DFT results

| Crystal | System | Theory | Remark | Result |
|---|---|---|---|---|
| decomposition of SiH3CH3* to SiH2CH3* + H* over silicon-terminated tetragonal MoSi2(112) with preadsorbed iodine (5.6 atoms/nm²) | 1.24 nm² cell | harmonic transition-state theory on r2SCAN+rVV10//rev-vdW-DF2 | the same calculation in rev-vdW-DF2 missed its lab check on clean surfaces' barriers; the surface itself rearranges; the barrier may be far too high, as the path may not begin at the reactant's lowest pose; the layer rearranges into a higher form than its reference, and a lower one may exist; the search may have missed a lower arrangement of the layer | base-10 logarithm of the forward reaction rate constant in s⁻¹ at 200 °C 2.1; base-10 logarithm of the forward reaction rate constant in s⁻¹ at 300 °C 3.9; base-10 logarithm of the forward reaction rate constant in s⁻¹ at 400 °C 5.1 |
| the reaction Al(CH3O)* → Al* + CH3O* on Al-terminated Al3Ta(110) | - | harmonic transition-state theory on RPBE//rev-vdW-DF2 | - | base-10 logarithm of the forward reaction rate constant in s⁻¹ at 200 °C 11.6; base-10 logarithm of the forward reaction rate constant in s⁻¹ at 300 °C 11.8; base-10 logarithm of the forward reaction rate constant in s⁻¹ at 400 °C 12.0; log₁₀(k_−1/s⁻¹), reverse step, per site with θ = 1 for each reacting adsorbate, T = 300 °C 8.3 |